Simulation summary

RPBE//rev-vdW-DF2 gives atomic oxygen on Mo(321) at a preadsorbed ethylbenzene coverage of 1.2 nm⁻² (1.67 nm² cell, PhEt: ethylbenzene) (remark: the same calculation in rev-vdW-DF2 missed its lab check on clean surfaces; the clean surface's cell may differ in width) a change in E_ads with respect to the pristine surface (positive = less strongly bound) of -0.21 eV.

r2SCAN+rVV10//rev-vdW-DF2 gives HCOO on Rh(211) in the presence of preadsorbed EtCp (1.7 ligands/nm²) (periodic surface cell of 1.78 square nanometres) (remark: the same calculation in rev-vdW-DF2 missed its lab check on clean surfaces; the slab's lower magnetic state isn't used; the clean surface's cell may differ in width) a change in E_ads with respect to the pristine surface (positive = less strongly bound) of -0.12 eV.